Computed values

HISS gives a nanosheet of Zr2Sn3S5Se5 [Cm] (2 ML) an ionization potential (IP) of 6.93 eV.
r2SCAN gives a nanosheet of ZrTeSe4 [P2/m] (2 ML) an ionization potential (IP) of 5.80 eV.